Calculations on the tetragonal NdRhSi (001) surface (P4/nmm) with PET-MAD, on structures that it relaxed and DFT didn't (remark: on (001), nearest to Si) yield a N2 dissociation barrier from the adsorbed state, with energies and relaxed structures from a machine-learned interatomic potential of 1.21 eV, an energy of the N2 dissociation transition state, optimised and evaluated with a machine-learned interatomic potential of -0.04 eV and a N2 dissociation final-state energy EFS (adjacent fragments, ML potential energies and geometries) of -0.69 eV. Calculations on the hexagonal YOsSi (11-21) surface (P-62m) with PET-MAD, on structures that it relaxed and DFT didn't (remark: on the YSi side of (11−21), nearest to Os and Si) yield a N2 dissociation barrier from the adsorbed state, with energies and relaxed structures from a machine-learned interatomic potential of 1.31 eV, an energy of the N2 dissociation transition state, optimised and evaluated with a machine-learned interatomic potential of -0.04 eV and a N2 dissociation final-state energy EFS (adjacent fragments, ML potential energies and geometries) of -0.69 eV.